Computed values

formula & symmetry & functional & enthalpy of formation [eV per atom] & expt. \\
\hline
CuMoO4-III & P-1 & DFT-r2SCAN & -1.65 & formation enthalpy -225 kcal/mol (298 K) \\
SnSi3Te6 & R-3m & DFT-PBE & -0.06 & - \\
InGaBr$_2$ & Pmma & r2SCAN+rVV10 & -0.62 & - \\
NaB$_2$F$_7$ & P2$_1$/m & DFT-PBE & -2.90 & - \\
Ca$_2$Ir$_2$B & C2/c & DFT-r2SCAN & -0.49 & - \\
Ba$_2$LuVO$_6$ & Fm$\bar{3}$m & r2SCAN+rVV10 & -3.29 & - \\
B$_6$Sb & Pm$\bar{3}$m & DFT-PBE & 0.41 & - \\
La$_2$CuBr & Fm$\bar{3}$m & DFT-r2SCAN & -0.56 & - \\
YPt$_4$Al$_2$ & P4$_2$/mnm & DFT-PBE & -0.98 & - \\
CuTa$_3$S$_6$ & P6$_3$22 & DFT-r2SCAN & -1.11 & - \\
Mg$_2$H(BH$_4$)$_3$ & C2 & DFT-r2SCAN & -0.24 & - \\
SmCuO2 & R-3m & r2SCAN+rVV10 & -2.52 & - \\
LaPtAs & P6$_3$/mmc & r2SCAN+rVV10 & -1.46 & - \\
SbAs$_3$Se$_6$ & Pm & r2SCAN+rVV10 & -0.14 & - \\
EuZrSiO$_5$ & C2/c & DFT-r2SCAN & -3.40 & - \\
FeMoF6 & R-3 & r2SCAN+U & -2.72 & - \\